Pd9AlIn2 (Immm); AM05 (remark: doubtful: it includes the strain energy of another functional's geometry); Pd3In–Pd3Al mixing energy (I4/mmm endmembers as reference): 1.605 meV per atom